r2SCAN molecular dynamics gives the recoil ejection of O from the surface of bare wurtzite ZnO(10-10) (PKA: outermost O with 3 O–Zn bonds to the surface, E_PKA = 7.07 eV, direction: outward normal, cell: 1.34 nm², temperature: 0 K, one trajectory) a kinetic energy of the O along the normal (at 5.95 fs) of 6.17 eV, a kinetic energy of the O along the normal (at 12.71 fs) of 4.03 eV, a kinetic energy of the O along the normal (at 19.88 fs) of 2.27 eV, a kinetic energy of the O along the normal (at 30.82 fs) of 1.47 eV, a kinetic energy of the O along the normal (at 43.82 fs) of 0.93 eV and a kinetic energy of the O along the normal (at 61.75 fs) of 0.56 eV.